Simulation summary

SevenNet-l3i5 (machine-learned potential) predicts that VCrMoMn3 in I4/mmm, no. 139 has a shear modulus (Hill average) of 53.16 GPa, a Young's modulus (Hill average) of 148.4 GPa, a highest zone-centre vibration of the computed cell of 270.6 cm⁻¹, a Poisson's ratio (Hill average) of 0.396, a longitudinal speed of sound in a polycrystal of 6.103 km/s and a transverse speed of sound in a polycrystal of 2.533 km/s.
PET-MAD-S 1.6 (machine-learned potential) gives Y5ScSiSe3S2 in Cm, no. 8 a shear modulus (Hill average) of 44.25 GPa, a Young's modulus (Hill average) of 111.1 GPa, a highest zone-centre vibration of the computed cell of 352.1 cm⁻¹, a Poisson's ratio (Hill average) of 0.256, a longitudinal speed of sound in a polycrystal of 5.196 km/s and a transverse speed of sound in a polycrystal of 2.977 km/s.
SevenNet-0 (machine-learned potential) gives Ca3InO in Pm-3m, no. 221 a shear modulus (Hill average) of 30.18 GPa, a Young's modulus (Hill average) of 75.75 GPa, an elastic constant C11 of 82.44 GPa, an elastic constant C12 of 36.04 GPa, an elastic constant C44 of 35.99 GPa and a Poisson's ratio (Hill average) of 0.255.
DFT (PBEsol) gives In6Al2PtO8 in Fm-3m, no. 225 a shear modulus (Hill average) of 58.16 GPa, a Young's modulus (Hill average) of 153.5 GPa, an elastic constant C11 of 252.9 GPa, an elastic constant C12 of 86.09 GPa, an elastic constant C44 of 45.53 GPa and a highest zone-centre vibration of the computed cell of 616.8 cm⁻¹.
PET-OMat-S (machine-learned potential) gives VWFe2 in P4/mmm, no. 123 a shear modulus (Hill average) of 107.3 GPa, a Young's modulus (Hill average) of 281.0 GPa, an elastic constant C11 of 439.6 GPa, an elastic constant C12 of 116.8 GPa, an elastic constant C13 of 178.9 GPa and an elastic constant C33 of 383.1 GPa.
MEAM (force field) predicts that Fe5MnCoNi5 in Cm, no. 8 has a shear modulus (Hill average) of 67.98 GPa, a Young's modulus (Hill average) of 180.9 GPa, a highest zone-centre vibration of the computed cell of 279.4 cm⁻¹, an energy of mixing from Fe5Co2Ni5 and Fe5Mn2Ni5 in the C2/m structure of -3.366 meV/atom, a Poisson's ratio (Hill average) of 0.330 and a longitudinal speed of sound in a polycrystal of 5.705 km/s.
PET-OMat-S (machine-learned potential) predicts that antifluorite K2ReBr6 in Fm-3m (remark: not the ground state) has a shear modulus (Hill average) of 4.62 GPa, a Young's modulus (Hill average) of 12.21 GPa, an elastic constant C11 of 15.85 GPa, an elastic constant C12 of 9.07 GPa, an elastic constant C44 of 5.69 GPa and a Poisson's ratio (Hill average) of 0.320.
MEAM (force field) predicts that V5Co8 in R-3m, no. 166 has a shear modulus (Hill average) of 75.65 GPa, a Young's modulus (Hill average) of 197.6 GPa, an elastic constant C11 of 292.4 GPa, an elastic constant C12 of 137.4 GPa, an elastic constant C13 of 109.9 GPa and an elastic constant C33 of 242.7 GPa.
MACE-MPA-0 (machine-learned potential) predicts that RbHI2 in I4/mcm, no. 140 has a shear modulus (Hill average) of 5.33 GPa, a Young's modulus (Hill average) of 13.49 GPa, an elastic constant C11 of 20.85 GPa, an elastic constant C12 of 11.24 GPa, an elastic constant C13 of 5.13 GPa and an elastic constant C33 of 10.34 GPa.
PET-OMat-S (machine-learned potential) predicts that Ru5Ir in P-62m, no. 189 has a shear modulus (Hill average) of 177.3 GPa, a Young's modulus (Hill average) of 446.6 GPa, an elastic constant C11 of 555.3 GPa, an elastic constant C12 of 184.0 GPa, an elastic constant C13 of 170.0 GPa and an elastic constant C33 of 628.6 GPa.
Stillinger-Weber (force field) gives Cd5HgS2Se4 in P1, no. 1 a shear modulus (Hill average) of 31.64 GPa, a Young's modulus (Hill average) of 79.93 GPa, a highest zone-centre vibration of the computed cell of 353.9 cm⁻¹, an energy of mixing from Cd3SSe2 and Hg3SSe2 in the Cc structure of -0.939 meV/atom, a Poisson's ratio (Hill average) of 0.263 and a longitudinal speed of sound in a polycrystal of 4.082 km/s.
PET-OMat-S (machine-learned potential) predicts that La4NiPdN4 in Cmmm, no. 65 has a shear modulus (Hill average) of 45.95 GPa, a Young's modulus (Hill average) of 120.5 GPa, a highest zone-centre vibration of the computed cell of 556.1 cm⁻¹, an energy of mixing from La2NiN2 and La2PdN2 in the I4/mmm structure of 9.562 meV/atom, a Poisson's ratio (Hill average) of 0.311 and a longitudinal speed of sound in a polycrystal of 4.779 km/s.
PET-OMat-S+D3(BJ) (machine-learned potential) predicts that W2S3Te in P2/m, no. 10 has a shear modulus (Hill average) of 37.62 GPa, a Young's modulus (Hill average) of 92.98 GPa and a Poisson's ratio (Hill average) of 0.236.
SevenNet-0+D3(BJ) (machine-learned potential) predicts that InGaAl4Se6 in Cm, no. 8 has a shear modulus (Hill average) of 9.68 GPa, a Young's modulus (Hill average) of 25.20 GPa, a highest zone-centre vibration of the computed cell of 400.6 cm⁻¹, an energy of mixing from GaAl2Se3 and InAl2Se3 in the C2/m structure of -0.994 meV/atom and a Poisson's ratio (Hill average) of 0.302.
PET-MAD-S 1.6 (machine-learned potential) predicts that La3RhSe2 in I4/mmm has a shear modulus (Hill average) of 29.63 GPa, a Young's modulus (Hill average) of 76.99 GPa, an elastic constant C11 of 90.98 GPa, an elastic constant C12 of 61.64 GPa, an elastic constant C13 of 31.95 GPa and an elastic constant C33 of 144.0 GPa.
GFN1-xTB (tight binding) gives In5P4Sb in I-4, no. 82 a shear modulus (Hill average) of 20.34 GPa, a Young's modulus (Hill average) of 55.11 GPa, an elastic constant C11 of 85.47 GPa, an elastic constant C12 of 49.36 GPa, an elastic constant C13 of 54.25 GPa and an elastic constant C33 of 82.92 GPa.
DFT (PBEsol) predicts that AgInTe4 in P-1, no. 2 has a shear modulus (Hill average) of 17.88 GPa, a Young's modulus (Hill average) of 47.70 GPa, a Poisson's ratio (Hill average) of 0.334, a longitudinal speed of sound in a polycrystal of 3.132 km/s, a transverse speed of sound in a polycrystal of 1.562 km/s and an elastic Debye temperature of 172.5 K.
PET-MAD-S 1.6 (machine-learned potential) gives Nb5V in C2/m, no. 12 a shear modulus (Hill average) of 19.43 GPa, a Young's modulus (Hill average) of 55.38 GPa, a Poisson's ratio (Hill average) of 0.425, a longitudinal speed of sound in a polycrystal of 4.275 km/s, a transverse speed of sound in a polycrystal of 1.543 km/s and an elastic Debye temperature of 201.1 K.
EAM (force field) gives Fe2Ni7 in P-31m, no. 162 a shear modulus (Hill average) of 99.70 GPa, a Young's modulus (Hill average) of 259.4 GPa, a Poisson's ratio (Hill average) of 0.301, a longitudinal speed of sound in a polycrystal of 6.210 km/s, a transverse speed of sound in a polycrystal of 3.315 km/s and an elastic Debye temperature of 501.5 K.
PET-OMat-S (machine-learned potential) predicts that Ga5Al3As4Sb4 in Cm, no. 8 has a shear modulus (Hill average) of 32.40 GPa, a Young's modulus (Hill average) of 80.67 GPa, a Poisson's ratio (Hill average) of 0.245 and a Vickers hardness (empirical estimate) of 4.893 GPa.
DFT (PBEsol) predicts that KMgSbCl6 in P312 has a shear modulus (Hill average) of 6.36 GPa, a Young's modulus (Hill average) of 16.83 GPa, an elastic constant C11 of 33.93 GPa, an elastic constant C12 of 19.63 GPa and an elastic constant C13 of 10.73 GPa.
SevenNet-l3i5 (machine-learned potential) predicts that Ca4LaY3Ir4Zn4 in C2, no. 5 has a shear modulus (Hill average) of 20.79 GPa, a Young's modulus (Hill average) of 56.26 GPa, a highest zone-centre vibration of the computed cell of 202.5 cm⁻¹, an energy of mixing from CaLaIrZn and CaYIrZn in the Amm2 structure of 0.533 meV/atom, a Poisson's ratio (Hill average) of 0.353 and a longitudinal speed of sound in a polycrystal of 3.626 km/s.
PET-OMat-S (machine-learned potential) predicts that CaYS2 in C2/m, no. 12 has a shear modulus (Hill average) of 45.62 GPa, a Young's modulus (Hill average) of 112.8 GPa, an elastic constant C11 of 129.1 GPa, an elastic constant C12 of 35.73 GPa, an elastic constant C13 of 49.31 GPa and an elastic constant C33 of 114.8 GPa.
r2SCAN meta-GGA predicts that BeZnTeSe in Pmc21 has a shear modulus (Hill average) of 36.00 GPa, a Young's modulus (Hill average) of 90.53 GPa, a highest zone-centre vibration of the computed cell of 475.7 cm⁻¹, an energy of mixing from BeZnTe2 and BeZnSe2 in the Pmc21 structure of 40.69 meV/atom, a Poisson's ratio (Hill average) of 0.258 and a longitudinal speed of sound in a polycrystal of 4.611 km/s.
vdW-DF-C09 gives WS3 in Pm-3m, no. 221 a shear modulus (Hill average) of 43.83 GPa, a Young's modulus (Hill average) of 115.5 GPa, an elastic constant C11 of 243.0 GPa, an elastic constant C12 of 36.34 GPa, an elastic constant C44 of 22.55 GPa and a Poisson's ratio (Hill average) of 0.317.
PET-OMat-S (machine-learned potential) predicts that CrPt5 in P-62m has a shear modulus (Hill average) of 51.03 GPa, a Young's modulus (Hill average) of 142.1 GPa, an elastic constant C11 of 314.3 GPa, an elastic constant C12 of 199.1 GPa, an elastic constant C13 of 157.4 GPa and an elastic constant C33 of 318.5 GPa.
PET-MAD-S 1.6 (machine-learned potential) predicts that Ag2Cu2AlInGa2Se4Te4 in C2, no. 5 has a shear modulus (Hill average) of 19.47 GPa, a Young's modulus (Hill average) of 51.84 GPa, a highest zone-centre vibration of the computed cell of 318.9 cm⁻¹, an energy of mixing from AgCuAlGaSe2Te2 and AgCuInGaSe2Te2 in the C2 structure of 3.130 meV/atom, a Poisson's ratio (Hill average) of 0.331 and a longitudinal speed of sound in a polycrystal of 3.707 km/s.
SevenNet-l3i5 (machine-learned potential) gives MnCo2Ru3 in Amm2, no. 38 a shear modulus (Hill average) of 81.00 GPa, a Young's modulus (Hill average) of 208.1 GPa, a highest zone-centre vibration of the computed cell of 298.1 cm⁻¹, an energy of mixing from MnRu5 and MnCo5 in the Amm2 structure of 69.91 meV/atom, a Poisson's ratio (Hill average) of 0.284 and a longitudinal speed of sound in a polycrystal of 5.070 km/s.
PET-MAD-S 1.6 (machine-learned potential) predicts that Cs4H3Br in Pmmm, no. 47 has a shear modulus (Hill average) of 5.68 GPa, a Young's modulus (Hill average) of 14.37 GPa, a Poisson's ratio (Hill average) of 0.265, a longitudinal speed of sound in a polycrystal of 2.303 km/s, a transverse speed of sound in a polycrystal of 1.302 km/s and an elastic Debye temperature of 128.1 K.
SevenNet-l3i5 (machine-learned potential) gives Ba2Au6Tl5In in Pm a shear modulus (Hill average) of 6.66 GPa, a Young's modulus (Hill average) of 18.74 GPa, a highest zone-centre vibration of the computed cell of 104.9 cm⁻¹, an energy of mixing from BaAu3In3 and BaAu3Tl3 in the Pmmn structure of 3.162 meV/atom, a Poisson's ratio (Hill average) of 0.407 and a longitudinal speed of sound in a polycrystal of 1.957 km/s.
PET-OMat-S+D3(BJ) (machine-learned potential) gives Be2SnSiP4 in I-4, no. 82 a shear modulus (Hill average) of 58.66 GPa, a Young's modulus (Hill average) of 142.8 GPa, an elastic constant C11 of 142.3 GPa, an elastic constant C12 of 54.14 GPa, an elastic constant C13 of 56.60 GPa and an elastic constant C33 of 138.9 GPa.
SevenNet-0 (machine-learned potential) gives Hf2Ta3Nb2C7 in R-3m a shear modulus (Hill average) of 134.2 GPa, a Young's modulus (Hill average) of 348.6 GPa, an elastic constant C11 of 452.0 GPa, an elastic constant C12 of 183.6 GPa, an elastic constant C13 of 226.7 GPa and an elastic constant C33 of 426.2 GPa.